Computed values

At the hybrid DFT (HSE06) level, As2 Fe1 O8 Sr1 (space group #12) shows a calculated direct gap E_g^dir of 1.68 eV.